When rhombohedral V2SnC (#166) is calculated with r2SCAN meta-GGA, the unscreened plasma energy of the conduction electrons is 3.98 eV, the minimum principal-axis bare plasma energy ħω_p,min is 2.07 eV, the lowest bulk plasmon energy is 16.96 eV, the solar absorptance of an opaque sample is 42 %, the luminous transmittance of a 10 nm thick film is 26 % and the spectral width of the hyperbolic regime is 0.00 eV.
When Hf4GaC3 (P63/mmc) is calculated with r2SCAN meta-GGA, the unscreened plasma energy of the conduction electrons is 3.46 eV, the minimum principal-axis bare plasma energy ħω_p,min is 1.69 eV, the lowest bulk plasmon energy is 20.44 eV, the solar absorptance of an opaque sample is 49 %, the luminous transmittance of a 10 nm thick film is 26 % and the spectral width of the hyperbolic regime is 0.00 eV.
When rhombohedral Fe3In2S2 (#166) is calculated with r2SCAN meta-GGA, the unscreened plasma energy of the conduction electrons is 3.49 eV, the minimum principal-axis bare plasma energy ħω_p,min is 2.48 eV, the lowest bulk plasmon energy is 15.44 eV, the solar absorptance of an opaque sample is 51 %, the luminous transmittance of a 10 nm thick film is 38 % and the spectral width of the hyperbolic regime is 0.00 eV.
When tetragonal Ca2Pt7GaP3 (#119) is calculated with r2SCAN meta-GGA, the unscreened plasma energy of the conduction electrons is 2.39 eV, the minimum principal-axis bare plasma energy ħω_p,min is 0.85 eV, the lowest bulk plasmon energy is 15.91 eV, the −ε′/ε″ (633 nm) is 0.07, the solar absorptance of an opaque sample is 45 % and the luminous transmittance of a 10 nm thick film is 24 %.
When V4Cr (R-3m) is calculated with r2SCAN meta-GGA, the unscreened plasma energy of the conduction electrons is 5.46 eV, the minimum principal-axis bare plasma energy ħω_p,min is 5.22 eV, the lowest bulk plasmon energy is 10.55 eV, the solar absorptance of an opaque sample is 37 %, the luminous transmittance of a 10 nm thick film is 18 % and the spectral width of the hyperbolic regime is 0.00 eV.
When tetragonal CaTiIr2Ga (#119) is calculated with r2SCAN meta-GGA, the unscreened plasma energy of the conduction electrons is 3.27 eV, the minimum principal-axis bare plasma energy ħω_p,min is 3.12 eV, the lowest bulk plasmon energy is 14.30 eV, the solar absorptance of an opaque sample is 48 %, the luminous transmittance of a 10 nm thick film is 23 % and the spectral width of the hyperbolic regime is 0.00 eV.
We ran r2SCAN meta-GGA on orthorhombic BaZn5 (#63) and found that its unscreened plasma energy of the conduction electrons is 3.93 eV, its minimum principal-axis bare plasma energy ħω_p,min is 3.36 eV, its lowest bulk plasmon energy is 10.55 eV, its −ε′/ε″ (633 nm) is 0.03, its solar absorptance of an opaque sample is 38 % and its luminous transmittance of a 10 nm thick film is 17 %.
When tetragonal Y2Sc2Si2N (#139) is calculated with r2SCAN meta-GGA, the unscreened plasma energy of the conduction electrons is 2.20 eV, the minimum principal-axis bare plasma energy ħω_p,min is 2.06 eV, the lowest bulk plasmon energy is 14.62 eV, the solar absorptance of an opaque sample is 55 %, the luminous transmittance of a 10 nm thick film is 29 % and the spectral width of the hyperbolic regime is 0.00 eV.
When tetragonal Li4RhPdTl2 (#115) is calculated with r2SCAN meta-GGA, the unscreened plasma energy of the conduction electrons is 5.62 eV, the minimum principal-axis bare plasma energy ħω_p,min is 5.27 eV, the lowest bulk plasmon energy is 11.36 eV, the −ε′/ε″ (633 nm) is 1.0, the solar absorptance of an opaque sample is 28 % and the luminous transmittance of a 10 nm thick film is 41 %.
When Zr3Si (Pnma) is calculated with r2SCAN meta-GGA, the unscreened plasma energy of the conduction electrons is 2.32 eV, the minimum principal-axis bare plasma energy ħω_p,min is 1.91 eV, the lowest bulk plasmon energy is 16.69 eV, the solar absorptance of an opaque sample is 44 %, the luminous transmittance of a 10 nm thick film is 23 % and the spectral width of the hyperbolic regime is 0.00 eV.
When rhombohedral LaCoNi2 (#166) is calculated with r2SCAN meta-GGA, the unscreened plasma energy of the conduction electrons is 3.60 eV, the minimum principal-axis bare plasma energy ħω_p,min is 2.73 eV, the lowest bulk plasmon energy is 9.09 eV, the −ε′/ε″ (633 nm) is 0.06, the solar absorptance of an opaque sample is 41 % and the luminous transmittance of a 10 nm thick film is 23 %.
We ran r2SCAN+rVV10 on cubic La4GaSe3 (#221) and found that its unscreened plasma energy of the conduction electrons is 2.87 eV, its lowest bulk plasmon energy is 11.94 eV, its −ε′/ε″ (633 nm) is 0.03, its solar absorptance of an opaque sample is 54 %, its luminous transmittance of a 10 nm thick film is 52 % and its absorptive part ε2 of the interband dielectric function averaged from 800 to 2500 nm is 23.
When orthorhombic Ac3AgHg2 (#65) is calculated with r2SCAN meta-GGA, the unscreened plasma energy of the conduction electrons is 4.06 eV, the minimum principal-axis bare plasma energy ħω_p,min is 3.60 eV, the lowest bulk plasmon energy is 10.99 eV, the −ε′/ε″ (633 nm) is 0.35, the solar absorptance of an opaque sample is 35 % and the luminous transmittance of a 10 nm thick film is 21 %.
We ran r2SCAN meta-GGA on tetragonal FeCu3 (#123) and found that its unscreened plasma energy of the conduction electrons is 5.51 eV, its minimum principal-axis bare plasma energy ħω_p,min is 4.60 eV, its lowest bulk plasmon energy is 11.15 eV, its −ε′/ε″ (633 nm) is 0.66, its solar absorptance of an opaque sample is 28 % and its luminous transmittance of a 10 nm thick film is 25 %.
When tetragonal Sc5Al2Sb (#140) is calculated with r2SCAN meta-GGA, the unscreened plasma energy of the conduction electrons is 1.96 eV, the lowest bulk plasmon energy is 14.52 eV, the −ε′/ε″ (633 nm) is 0.19, the solar absorptance of an opaque sample is 46 %, the luminous transmittance of a 10 nm thick film is 35 % and the spectral width of the hyperbolic regime is 0.00 eV.
When monoclinic Cu2Au7Ga2 (#12) is calculated with r2SCAN meta-GGA, the unscreened plasma energy of the conduction electrons is 6.16 eV, the minimum principal-axis bare plasma energy ħω_p,min is 5.89 eV, the −ε′/ε″ (633 nm) is 1.5, the solar absorptance of an opaque sample is 24 %, the luminous transmittance of a 10 nm thick film is 35 % and the spectral width of the hyperbolic regime is 0.00 eV.